Calculated properties

Within HSE06-D3(BJ)//r2SCAN+rVV10, the reaction OH* + Hthd → thd* + H2O (Hthd = 2,2,6,6-tetramethyl-3,5-heptanedione (enol)) on amorphous SiO2 with 4.1 OH per nm² (1.45 nm² cell) (remark: r2SCAN+rVV10 missed its lab check on barriers; one patch of a glass that a learned potential made; the slab has a lower form) is found to have an Ea from the adsorbed state of 1.32 eV and a ΔE‡ relative to the separated reactants of -0.03 eV.